Simulation summary

Compound; Symmetry; System; Method; Remark; Result
Zr3NiO; Cmcm; crystal structure from r2SCAN, cell edges a, c, b in order of increasing length; PBEsol + Boltzmann transport with a constant relaxation time; "the same calculation in r2SCAN missed its lab check on Hall coefficients for a constant mean free path; a component's sign depends on the scattering that is assumed"; "295 K ordinary Hall coeff. (low field, B along a, − for electrons, + for holes) -1.43 ×10⁻¹⁰ m³/C; ordinary low-field Hall coefficient R_H for B ∥ b at 295 K (negative for electrons) -1.43 ×10⁻¹⁰ m³/C; 295 K low-field ordinary Hall coefficient (B along c, electrons negative, holes positive) -0.342 ×10⁻¹⁰ m³/C; low-field ordinary Hall constant at 295 K, averaged over field directions (positive if hole-like) -1.07 ×10⁻¹⁰ m³/C"
Ti-substituted InGaZnO4 (R3m, 11.1% of the Ga sublattice, 1.4×10²¹ cm⁻³); -; layered Ga/Zn ordering, periodically repeated neutral impurities, r2SCAN lattice of the pure host crystal, spin-orbit coupling not included; r²SCAN; not checked against measurements; "doping-induced valence band edge shift (aligned at the host cores) -0.073 eV; band-unfolding weight of the VBM state 97 %; Ti share of the VB edge 0.4 %; CBM energy of the doped crystal relative to the pristine CBM, after alignment at the host cores 0.073 eV; CBM spectral weight 97 %; projection of the CBM state onto Ti 0.7 %"
gaseous YBr; -; name: yttrium monobromide; ωB97M-V//ωB97X-D3(BJ); -; "proportion of Y 4d character in the extra electron's orbital in the optimised anion structure 79 %; contribution from outside the free atoms' occupied shells to the extra electron's orbital in the optimised anion 21 %; RMS radius of the excess-electron orbital in the relaxed anion 1.7 Å"
Dy2O3; Ia-3; B interstitial defect (B_i); DD-RSH-CAM; "a lower state may be missing; the host's gap may be too wide; this method missed its lab check; 4f levels left out"; "acceptor ionization energy (0/-) 5.92 eV; (0/-) defect level below the bottom of the conduction band 0.82 eV"
tricarbonyl(2,3-dimethylbutadiene)ruthenium adsorbed on Si(100)-(2×1), with one H on each dimer atom; -; molecular adsorption, coverage 0.85 nm⁻²; r2SCAN+rVV10; -; "adsorbate net charge from Bader analysis -0.04 e; vacuum level shift ΔE_vac due to adsorption -0.27 eV"
Cl_S in free-standing monolayer 2H-WS2 under 2% biaxial compressive strain; -; -; rev-vdW-DF2; such values missed their lab check; "(+/0) defect level above the top of the valence band 1.19 eV; donor ionization energy (+/0) 0.69 eV; vacuum-aligned ε(+1/0) -4.66 eV; acceptor ionization energy (0/-) 1.79 eV; (0/-) defect level below the bottom of the conduction band 0.09 eV; vacuum-aligned ε(0/-1) -4.06 eV"
adsorbed SiHBr2 on Mo(111); -; -; r2SCAN+rVV10//rev-vdW-DF2; "the same calculation in rev-vdW-DF2 missed its lab check; some starts fell apart, so it may be short-lived"; formation energy E_f with respect to gaseous HBr, SiH4 and H2 -4.45 eV
amorphous indium gallium zinc oxide with an atomic ratio of In:Ga:Zn = 2:2:1; -; In atom (bonded to 5 O at 2.05 to 2.25 Å), sample 8, generated by quenching, no defect introduced; r²SCAN; "such values missed their lab check, which had only other elements; a learned potential made the glass; the sign means little, as η is near 1"; "nuclear quadrupole interaction constant C_Q(¹¹⁵In) 215 MHz; EFG tensor asymmetry 0.93"
ZnO; -; B interstitial defect (B_i), at the global minimum of its migration energy profile; PBEsol; not checked against measurements; "lowest principal value of the force dipole tensor at defect charge q = +3, Fermi level at the top of the valence band (positive when it dilates the crystal) 24.8 eV; intermediate principal value of the elastic dipole tensor (positive = expansive) for charge state +3, Fermi level at the VBM 25.4 eV; largest principal value of the elastic dipole tensor in charge state +3 with the Fermi level at the VBM (positive for lattice expansion) 25.4 eV"
W(110) (clean surface); -; "reaction Mo(PhEt)2 → C16H19Mo* + H* (by C-H scission; Mo(PhEt)2 = bis(ethylbenzene)molybdenum) at a full inhibitor layer of aniline (bound by aniline → C6H6N* + ½ H2; 2.0 per nm²), surface cell area 1.48 nm²"; rev-vdW-DF2//r2SCAN+rVV10; not checked against measurements; E_TS − E_IS, with the adsorbed state as initial state (IS) 0.44 eV
thermal ALD of Ru on Ru(0001) from Ru(dmpd)2, then HI, then H2; -; doses: 10 Pa for 2 s then 100 Pa for 10 s then 100 Pa for 10 s, with 5 s purges, dmpd: 2,4-dimethylpentadienyl; a mean-field microkinetic model on r2SCAN+rVV10//rev-vdW-DF2 (worse than guessing on published processes); "this model missed its lab check; the model has no sink for the precursor's carbon, so any that stays limits growth; no sign that the precursor is stable"; upper edge of the ALD window within the scanned range of 50 to 400 °C 400 °C
the midpoint of the slip by 1/3[1-100] on (0001) in a random hcp Ti0.833Al0.167 alloy; -; without segregation; r²SCAN; "not checked against measurements; a lower, probably false magnetic state was set aside; this method probably overstates the magnetism"; generalized stacking fault energy 292 mJ/m²